Computed values

Compound	Space group	Functional	Remark	Pugh ratio (K/G)	Longitudinal wave speed cL [km s⁻¹]	Shear sound velocity [km s⁻¹]	Average sound velocity [km s⁻¹]	Debye temp. [K]	Minimum lattice thermal conductivity [W/m·K]
C6H8CdClO3P	C2/c	r²SCAN+rVV10	-	2.60	3.97	2.00	2.25	304	0.92
Y4RhTe2Se	P2/m	r²SCAN+rVV10	metallic, and in good metals electrons carry most of the heat	1.93	4.30	2.38	2.65	265	0.57
RaF2	Fm-3m	r2SCAN meta-GGA	-	2.50	3.56	1.82	2.04	217	0.51
CaY2Sn9	P4/mmm	r2SCAN meta-GGA	metallic, and in good metals electrons carry most of the heat	2.75	3.55	1.75	1.97	198	0.45